Formula & Space group & Case & Method & Remark & Result \\
\hline
Ba7Cr(BO3)6 & P-1 & - & r2SCAN+U & - & average self-force constant of Ba 105 N/m; average self-force constant of Cr 378 N/m; average self-force constant of B 580 N/m; average self-force constant of O 279 N/m \\
C$_{2}$N$_{2}$O$_{2}$Sr & R3c & - & r2SCAN & - & optical permittivity ε$_{opt}$ 3.01; lattice contribution to the static dielectric constant 5.87; refractive index n 1.73; optical birefringence 0.297; sub-bandgap reflectance 0.072; electronic polarisability 8.21 Å³ per formula unit \\
Pr2Ni2Sn & Immm & - & r2SCAN & - & electron-phonon coupling parameter λ$_{ep}$ 0.48; share of the total EPC constant due to the three lowest-frequency phonon branches 46 %; critical temperature for superconductivity with the 4f electrons treated as nonmagnetic 0.53 K; anisotropic superconducting T$_{c}$ neglecting 4f magnetic moments 0.69 K; McMillan superconducting critical temperature in the absence of 4f moments 0.62 K; superconducting transition temperature from the Allen–Dynes equation without 4f moments 0.63 K \\
AuMnO$_{3}$ & P2$_{1}$/m & 600 K & r2SCAN+U & - & frequency at 50% cumulative lattice thermal conductivity for 100 nm grains 83 1/cm; frequency at 90% cumulative lattice thermal conductivity for 100 nm grains 283 1/cm \\
TlC6OF5 & P-1 & holes & HSE06 + SOC & The holes are so heavy that they may hop rather than move in bands, which the calculation assumes & 600 K Seebeck coefficient when doped to 1e+18 carriers per cubic centimeter 727 uV/K; 600 K Seebeck coefficient when doped to 1e+19 carriers per cubic centimeter 529 uV/K; 600 K Seebeck coefficient when doped to 1e+20 carriers per cubic centimeter 331 uV/K; 600 K Seebeck coefficient when doped to 1e+21 carriers per cubic centimeter 134 uV/K \\
CCoTb & P4$_{2}$/mmc & - & r2SCAN & - & E$_{f}$ -0.38 eV per atom \\
SmBi2O4I & P4/mmm & - & r2SCAN & - & dimensionless Fröhlich coupling strength for electrons 1.26; polaron binding energy for electrons 51 meV; polaron mass for electrons 0.30 m_0; average LO phonon energy 41 meV \\
Ga$_{2}$MnSTe$_{3}$ & P1 & 300 K & r2SCAN+rVV10 & - & lattice thermal conductivity (κ$_{l}$) along [100] 4.6 W/m·K; κ$_{L}$,b 4.5 W/m·K; κ$_{lat}$ (c axis) 5.7 W/m·K \\